| Compound | Symmetry | Case | Method | Result |
|---|---|---|---|---|
| Sn₃Se₂S₄ | Cm | - | MACE-MPA-0+D3(BJ) (machine-learned potential) | atomic volume 23.3 A^3/atom |
| CoCu2Al2 | I4mm | (110) surface, 4.2 Å film | MACE-MPA-0 (machine-learned potential) | surface energy γ 1.31 J/m2 |